compound	case	theory	remark	base-10 logarithm of the per-site forward rate constant in s⁻¹ at 200 °C and unit coverages	base-10 logarithm of the per-site forward rate constant in s⁻¹ at 300 °C and unit coverages	base-10 logarithm of the per-site forward rate constant in s⁻¹ at 400 °C and unit coverages
reaction Mo(acac)3* + O* → Mo(CH3C(O)CC(CH3)O)(acac)2* + OH* on Mo(110) precovered with 6.8 O per nm²	1.75 nm² cell, acac: acetylacetonate	harmonic transition-state theory on optB88-vdW//rev-vdW-DF2	the same calculation in rev-vdW-DF2 missed its lab check on clean surfaces' barriers; close to its periodic image, so may depend on the cell's size; may be too fast, as any rise to the separated fragments isn't counted	-7.7	-3.9	-1.1